Simulation summary

amorphous WO3 with 4.1 OH/nm² (model of the native oxide on W), reaction Ru(tmm)(CO)3 → Ru(tmm)(CO)2* + CO (Ru(tmm)(CO)3 = tricarbonyl(trimethylenemethane)ruthenium) at a full inhibitor layer of 3-hexyne (bound by hexyne + H* → C6H11*; 2.7 per nm²), less one molecule per cell,, 1.46 nm² slab cell, gas phase at 10 Pa by transition-state theory on HSE06-D3(BJ)//r2SCAN+rVV10 (remark: not checked against measurements; from a constrained structure, not a true saddle; one patch of a glass that a learned potential made; with estimated vibrations) => activation energy for reaction out of the adsorbed state from the Arrhenius equation at 250 °C 2.13 eV, log10[k(250 °C)/s⁻¹] for the adsorbed precursor state reacting -7.5, log10 of the back-reaction rate constant in s⁻¹ at 250 °C 7.0, log10 of the fraction of impinging molecules that react at 250 °C -19.0
amorphous MoO3 with 4.1 OH/nm² (model of the native oxide on Mo), reaction O-H* + Hf(MeCp)2Me2 → O-Hf(MeCp)2Me* + CH4 (Hf(MeCp)2Me2 = dimethylbis(methylcyclopentadienyl)hafnium), 1.46 nm² surface unit cell by HSE06-D3(BJ)//r2SCAN+rVV10 (remark: r2SCAN+rVV10 missed its lab check on barriers; from a constrained structure, not a true saddle; one patch of a glass that a learned potential made) => ΔE‡ (from the adsorbed state) 0.71 eV, apparent barrier (transition state vs. separated reactants) -0.24 eV
Mo(110), with half a layer of O in threefold hollows (2×1), reaction Hf(NMe2)4 → HfC6H18N3* + C2H6N* (Hf(NMe2)4 = tetrakis(dimethylamido)hafnium) at a full inhibitor layer of aniline (bound by aniline → C6H6N* + ½ H2; 3.9 per nm²), 1.82 nm² cell, gas at 10 Pa by transition-state theory on rev-vdW-DF2//r2SCAN+rVV10 (remark: not checked against measurements; from a constrained structure, not a true saddle; the final products' energy is unknown; the inhibitors move aside, over an unknown barrier; with estimated vibrations) => log10 of the net rate per site in s⁻¹ at 150 °C, ignoring competing reactions -56.4, log10 of the net rate per site in s⁻¹ at 250 °C, ignoring competing reactions -47.0, log10 of the net rate per site in s⁻¹ at 350 °C, ignoring competing reactions -40.7
clean (0001) surface of ruthenium, reaction SiH(NMe2)3 → Si(NMe2)3* + H* (SiH(NMe2)3 = tris(dimethylamino)silane) at a full inhibitor layer of butanethiol (bound by BuSH → C4H9S* + ½ H2; 5.7 per nm²), less one molecule per cell,, 1.57 nm² surface unit cell by r2SCAN+rVV10 => transition-state Si–H distance (reacting atoms) 1.59 Å, transition-state Si–Ru distance (reacting atoms) 3.02 Å, transition-state H–Ru distance (reacting atoms) 1.80 Å
clean (110) surface of tungsten, reaction HfCl4 → HfCl3* + Cl* at a full inhibitor layer of FC6H4NH2 (bound by FC6H4NH2 → C6H5NF* + ½ H2; 2.7 per nm²), 1.48 nm² slab cell, gas phase at 10 Pa by transition-state theory on optB88-vdW//r2SCAN+rVV10 (remark: not checked against measurements; from a constrained structure, not a true saddle; may include the layer's own decomposition; the inhibitors move aside, over an unknown barrier; with estimated vibrations) => log10 of the fraction of impinging molecules that react at 250 °C 0.0
a-Si3N4 with an areal density of 4.3 per nm² for NH2 and 4.3 per nm² for NH, reaction N-H* + Ru(EtCp)2 → N-Ru(EtCp)* + EtCpH (Ru(EtCp)2 = bis(ethylcyclopentadienyl)ruthenium) at a full inhibitor layer of pinacolborane (bound by HBpin + H* → BC6H12O2* + H2; 1.7 per nm²), 1.16 nm² surface unit cell by rev-vdW-DF2//r2SCAN+rVV10 (remark: not checked against measurements; its edge-sharing tetrahedra may be unusually reactive; one patch of a glass that a learned potential made; the slab has a lower form) => apparent barrier (transition state vs. separated reactants) 2.01 eV, ΔE‡ (from the adsorbed state) 2.65 eV, inhibitor-induced shift in transition-state energy (inhibited minus uninhibited surface, each at its best site) 0.38 eV, E(adsorbed products) − E(separated reactants) 1.57 eV, ΔE_rxn (separated reactants → separated products) 2.56 eV
OH/H-terminated Si0.5Ge0.5(100) (Si-OH and Ge-H on every dimer, alternating from side to side along the row), reaction Ru(tmm)(CO)3 → Ru(tmm)(CO)2* + CO (Ru(tmm)(CO)3 = tricarbonyl(trimethylenemethane)ruthenium) at a full inhibitor layer of (dimethylamino)trimethylsilane (bound by SiMe3(NMe2) + H* → SiC3H9* + C2H7N; 3.3 per nm²), 1.22 nm² slab cell, gas phase at 10 Pa by transition-state theory on optB88-vdW//r2SCAN+rVV10 (remark: not checked against measurements; from a constrained structure, not a true saddle; one random arrangement of the alloy; with estimated vibrations) => log10[k(250 °C)/s⁻¹] for the adsorbed precursor state reacting -48.1
clean (0001) surface of cobalt, tricarbonyl(trimethylenemethane)ruthenium adsorbed on a full inhibitor layer of butylphosphonic acid (bound by BuPO3H2 → PC4H10O3* + ½ H2; 5.4 per nm²), 1.47 nm² slab cell, gas phase at 10 Pa by transition-state theory on r2SCAN+rVV10 (remark: not checked against measurements; with estimated vibrations) => log10(equilibrium coverage) of the molecularly adsorbed species at 250 °C, as a fraction of sites and with reactions neglected -11.2
clean TiN (100) facet, reaction [CH2O3S]H* + RuO4 → [CH2O3S]ORuO2(OH)* at a full inhibitor layer of methanesulfonic acid (bound by MeSO3H → CH3SO3* + ½ H2; 5.6 per nm²), 1.78 nm² surface unit cell by optB88-vdW//r2SCAN+rVV10 (remark: not checked against measurements; an unconfirmed saddle; its electronic state is in doubt) => apparent barrier (transition state vs. separated reactants) 0.89 eV
amorphous SiO2 with 4.1 OH per nm², reaction C10H23Si* + H2O → C10H24OSi + H* at a full inhibitor layer of (dimethylamino)dimethyl(octyl)silane (bound by SiMe2(nOct)(NMe2) + H* → SiC10H23* + C2H7N; 2.8 per nm²), 1.45 nm² cell, gas at 10 Pa by transition-state theory on ωB97M-V//r2SCAN+rVV10 (remark: r2SCAN+rVV10 missed its lab check on layers' densities and losses; one patch of a glass that a learned potential made; the reference surface relaxed to a lower form; the slab has a lower form) => log10 of the net rate per site in s⁻¹ at 150 °C, ignoring competing reactions -11.0, log10 of the net rate per site in s⁻¹ at 250 °C, ignoring competing reactions -9.0, log10 of the net rate per site in s⁻¹ at 350 °C, ignoring competing reactions -7.6, log10 of the net rate per site in s⁻¹ at 450 °C, ignoring competing reactions -6.6
a-HfO2 (6.7 OH/nm²), inhibitor layer of (dimethylamino)dimethyl(octyl)silane (bound by SiMe2(nOct)(NMe2) + H* → SiC10H23* + C2H7N), 1.19 nm² surface unit cell by r2SCAN+rVV10 (remark: this method missed its lab check on layers' densities and losses; one patch of a glass that a learned potential made; sensitive to the site; this layer may not form) => reaction energy per additional molecule on increasing the coverage from 0 to 0.8 nm⁻² -1.78 eV
amorphous Al2O3 with 7.2 OH per nm², reaction GaCl3 → GaCl2* + Cl* at a full inhibitor layer of aniline (bound by aniline + OH* → C6H6N* + H2O; 4.5 per nm²), less one molecule per cell,, 1.11 nm² cell by ωB97M-V//r2SCAN+rVV10 (remark: not checked against measurements; one patch of a glass that a learned potential made; the slab has a lower form) => E(adsorbed products) − E(separated reactants) -1.76 eV
OH-functionalized 4H-SiC(0001) with one group on each top-layer Si atom, reaction O-H* + Ru(PhEt)(Et-chd) → O-Ru(Et-chd)(PhEt·H)* (Ru(PhEt)(Et-chd) = (1-ethyl-1,4-cyclohexadiene)(ethylbenzene)ruthenium), 0.98 nm² surface unit cell by r2SCAN+rVV10 (remark: on the hexagonally stacked one of this polytype's two terraces) => newly formed H-C bond length in the product 1.09 Å, newly formed Ru-O bond length in the product 2.25 Å
clean distorted cubic-phase TaN(100), reaction Mo(cht)(CO)3 → C10H7MoO3* + H* (by C-H scission, on the surface's metal atoms; Mo(cht)(CO)3 = tricarbonyl(cycloheptatriene)molybdenum), 1.54 nm² slab cell, gas phase at 10 Pa by transition-state theory on r2SCAN+rVV10 (remark: this method missed its lab check on sticking probabilities; a structure isn't fully relaxed; the ideal slab's distortion is peculiar to this cell) => log10 of the fraction of impinging molecules that react at 250 °C 0.0
ZnO(0001) (wurtzite, hydroxylated, bridging OH 5.6/nm²), reaction MoO2Cl2 → MoO2Cl* + Cl* at a full inhibitor layer of (dimethylamino)trimethylsilane (bound by SiMe3(NMe2) + H* → SiC3H9* + C2H7N; 2.8 per nm²), 1.44 nm² surface unit cell by optB88-vdW//r2SCAN+rVV10 (remark: not checked against measurements; a product has no bond to the surface, and might desorb; a surface atom is drawn up, over an unknown barrier; the polar slab has an unscreened field) => E(adsorbed products) − E(separated reactants) -0.64 eV
clean (111) surface of copper, reaction [C4H9S]* + RuCpEt(CO)2 → Et* + [C4H9S]Ru(C5H5)(CO)2 (RuCpEt(CO)2 = dicarbonyl(cyclopentadienyl)(ethyl)ruthenium) at a full inhibitor layer of butanethiol (bound by BuSH → C4H9S* + ½ H2; 6.1 per nm²), 1.48 nm² slab cell, gas phase at 10 Pa by transition-state theory on r2SCAN+rVV10 (remark: not checked against measurements; a surface atom is drawn up, over an unknown barrier; an inhibitor lifts off the surface, over an unknown barrier; from a constrained structure, not a true saddle; the final products' energy is unknown; with estimated vibrations) => log10 of the net rate per site in s⁻¹ at 150 °C, ignoring competing reactions -61.2, log10 of the net rate per site in s⁻¹ at 250 °C, ignoring competing reactions -49.8, log10 of the net rate per site in s⁻¹ at 350 °C, ignoring competing reactions -42.1
hydroxylated monoclinic ZrO2(-111), with 4.5 bridging OH per nm², reaction Ru(acac)2(CO)2 → RuC12H14O6* (in which its C bonds to the surface's O; Ru(acac)2(CO)2 = bis(acetylacetonato)dicarbonylruthenium), 1.33 nm² cell, gas at 10 Pa by transition-state theory on HSE06-D3(BJ)//r2SCAN+rVV10 (remark: r2SCAN+rVV10 missed its lab check on sticking probabilities; crowded by its periodic images; includes a rearrangement of the surface; the adsorbed molecule has a nearly broken bond; the saddle may be that of another motion; with estimated vibrations) => log10 of the net rate per site in s⁻¹ at 150 °C, ignoring competing reactions -17.7, log10 of the net rate per site in s⁻¹ at 250 °C, ignoring competing reactions -11.7, log10 of the net rate per site in s⁻¹ at 350 °C, ignoring competing reactions -7.6, log10 of the net rate per site in s⁻¹ at 450 °C, ignoring competing reactions -6.4
wurtzite-type CoO(0001) surface with a bridging OH coverage of 5.7 nm⁻² (model of the native oxide of Co), bis(ethylcyclopentadienyl)ruthenium adsorbed on a full inhibitor layer of butylphosphonic acid (bound by BuPO3H2 → PC4H10O3* + H*; 2.8 per nm²), less one molecule per cell,, 1.40 nm² surface unit cell by r2SCAN+rVV10 (remark: not checked against measurements) => adsorption energy for molecular (undissociated) adsorption, negative if favourable -1.13 eV
NH2/H-terminated Si(100)-(2×1) (one of each per dimer, all NH2 on the same side of the dimer row), reaction Si-H* + MoCl5 → Si-Cl* + MoHCl4, 1.18 nm² slab cell, gas phase at 10 Pa by transition-state theory on rev-vdW-DF2//r2SCAN+rVV10 (remark: this method missed its lab check on sticking probabilities; includes a rearrangement of the surface; the adsorbed molecule has a nearly broken bond; with estimated vibrations) => log10 of the net rate per site in s⁻¹ at 150 °C, ignoring competing reactions -0.5, log10 of the net rate per site in s⁻¹ at 250 °C, ignoring competing reactions 1.8, log10 of the net rate per site in s⁻¹ at 350 °C, ignoring competing reactions 2.1, log10 of the net rate per site in s⁻¹ at 450 °C, ignoring competing reactions 1.5
amorphous-like RuO2 layer on Ru(0001) with 3.8 surface OH per nm² (modelling Ru's native oxide), reaction C5H7O2* + H2 → Hacac + H* at a full inhibitor layer of acetylacetone (enol) (bound by Hacac + OH* → C5H7O2* + H2O; 2.5 per nm²), 1.57 nm² slab cell, gas phase at 10 Pa by transition-state theory on optB88-vdW//r2SCAN+rVV10 (remark: r2SCAN+rVV10 missed its lab check on layers' densities and losses; its electronic state is in doubt; may be too slow, as its settled product isn't used; one patch of a glass that a learned potential made; the loss may only thin the layer) => log10 of the net rate per site in s⁻¹ at 150 °C, ignoring competing reactions -14.4, log10 of the net rate per site in s⁻¹ at 250 °C, ignoring competing reactions -10.0, log10 of the net rate per site in s⁻¹ at 350 °C, ignoring competing reactions -7.0, log10 of the net rate per site in s⁻¹ at 450 °C, ignoring competing reactions -5.0